Calculated properties

PbCdS2 (R3m) | DFT (PBE) | calculated E$_{gap}$ 1.2 eV
W3VS2Se6 (Pm) | GFN1-xTB (tight binding) | density of electronic states g(E) within roughly 0.4 eV on either side of the Fermi level 0.435 states/eV per atom
SiSn (Fm$\bar{3}$m) | r2SCAN meta-GGA | density of electronic states g(E) within roughly 0.2 eV on either side of the Fermi level 0.502 states/eV per atom | mean Fermi velocity ⟨v$_F$⟩ 12.98 10⁵ m/s
Ga$_2$AsSb (R3m), at the lattice parameters of In$_2$AsSb | DFT (PBE) (remark: doubtful) | density of electronic states g(E) within roughly 0.2 eV on either side of the Fermi level 0.067 states/eV per atom